Compound  Theory  Remark  Result
single Cu adatom on the Cu_0.75Ge_0.25 surface alloy on Cu(111) (alloyed in the top layer only)  transition-state theory on r²SCAN+rVV10  not checked against measurements; the added element's arrangement is assumed; only a scale, as the barrier is under 3 kT  rate constant k_hop(250 °C) per path, easiest direction 1.5e+11 s⁻¹; rate constant k_hop(400 °C) per path, easiest direction 2.6e+11 s⁻¹
a single Cu adatom on one layer of pseudomorphic Pd on Ru(0001)  transition-state theory on RPBE with r²SCAN+rVV10's prefactor  not checked against measurements; the added element's arrangement is assumed  rate constant k_hop(25 °C) per path, easiest direction 8.9e+10 s⁻¹